Calculated properties

With SevenNet-0 (machine-learned potential), we obtain for the rhombohedral KRb₄H₅ (112̄0) surface in R3̄m (6.2-Å-thick slab) a surface energy of 0.3 J/m2.
With r²SCAN+SOC, we obtain for orthorhombic Nb₂HfB₄ in Immm a density of states within about 0.4 eV of the Fermi level of 0.166 states/eV per atom.
Calculations on triclinic ReMg₇P₄N₁₂ in P1 (pair in the far arrangement) with PBEsol0 (remark: doubtful: it includes the strain energy of another functional's geometry) yield an interaction energy of the pair (negative for attraction) of 0.006 eV.
With r2SCAN, we obtain for Bi at the S position (site 1 of 2) in monoclinic Ca₅SrS₆ in C2/m (1 out of 18) a substitution energy of 5.0 eV.
With r2SCAN, we obtain for Ca at the Ba position in SrSi2-type BaSi₂ (1 out of 16) a lattice constant a of 6.715 Å, a mean distance from the doped site to its 8 nearest neighbours of 3.315 Å and a change in volume per atom of -0.993 %.
With SevenNet-0 (machine-learned potential), we obtain for orthorhombic NiCo₂VSi₅ in Imm2 a shear modulus (Hill average) of 33.05 GPa, a Young's modulus (Hill average) of 93.23 GPa, a Poisson's ratio (Hill average) of 0.410, a longitudinal speed of sound in a polycrystal of 6.466 km/s, a transverse speed of sound in a polycrystal of 2.521 km/s and an elastic Debye temperature of 361.4 K.
With vdW-DF2, we obtain for the (001) surface of Sc3Cu in Pnma (9.0 Å film) a work function of 4.0 eV.
Calculations on the (100) surface of MnZn2N3 in Cmc21 (14.1 Å film) with WC (remark: not the ground state) yield a work function of 4.0 eV.
Calculations on N substituting for C (site 3 of 4) in Ta5V2C7 in R-3m (14.3% N) with HSEsol yield a density of states within about 0.4 eV of the Fermi level of 0.326 states/eV per atom.
Calculations on a neutral Ge vacancy (site 7 of 7) in rhombohedral Ge₇Si₅C₂ in R3m (supercell of 42 atoms) with GFN1-xTB (tight binding) yield a density of states within about 0.4 eV of the Fermi level of 0.199 states/eV per atom.
With r²SCAN-L, we obtain for Si substituting for C in Ti2GaC MAX phase in P63/mmc (12.5% Si) a density of states within about 0.4 eV of the Fermi level of 0.427 states/eV per atom.
Calculations on a nanosheet of rhombohedral Ga₂S₂Te in R3̄m (2-layer stack) with r²SCAN+D4 yield a cleavage energy of 0.3 J/m2.
With PBEsol, we obtain for Pb at the As position in hexagonal SrAs in P6̄m2 (6.25% Pb-doped) a density of states within about 0.4 eV of the Fermi level of 0.237 states/eV per atom.
With r2SCAN, we obtain for ScAsTe in P4/nmm a density of states within about 0.2 eV of the Fermi level of 0.329 states/eV per atom.
Calculations on the tetragonal CuSr₂Ge₂O₇ (100) surface in P4̄2₁m (4.1-Å-thick slab) with HSE06 yield an ionization energy of 6.3 eV.
With r2SCAN, we obtain for Pd5Te in Cmmm a formation energy of -0.2 eV/atom.
With r²SCAN+rVV10, we obtain for the (110) surface of Y4IrAg3 in P4/mmm (12.4 Å film) a surface energy of 1.2 J/m2.
Calculations on the orthorhombic AgW (010) surface in Cmme (8.9-Å-thick slab) with WC yield a density of states within about 0.2 eV of the Fermi level of 0.527 states/eV per atom.
Calculations on the tetragonal AlGa₂Ir₃ (110) surface in P4/mmm (8.5-Å-thick slab) with HSE06 (remark: doubtful: it includes the strain energy of another functional's geometry) yield a surface energy of 1.6 J/m2.
With r2SCAN, we obtain for a neutral Ti-on-Ni antisite defect in hexagonal NiTiC in P6̄2m (supercell of 27 atoms) (remark: doubtful: the average over energy may be far from the value at the Fermi level itself, and can even change the other way) a density of states within about 0.4 eV of the Fermi level of 0.466 states/eV per atom.
Calculations on Bi at the Te position (next to 3 Cd and 1 Zn) in monoclinic Zn₄CdSe₂Te₃ in Cm (1 out of 9) with HSE06 yield a theoretical gap between filled and empty levels of 0.000 eV.
With LAK, we obtain for YZr3N4 in Pm-3m a density of states within about 0.4 eV of the Fermi level of 0.285 states/eV per atom.
Calculations on hexagonal Au₆CdMg₉ in P6̄ (near configuration) with HSE06 yield a density of states within about 0.4 eV of the Fermi level of 0.286 states/eV per atom.
With HSE06, we obtain for a neutral In vacancy in PdIn2 in I4/mcm (24-atom cell, In-rich) (remark: doubtful: it includes the strain energy of another functional's geometry) a formation energy of 1.2 eV.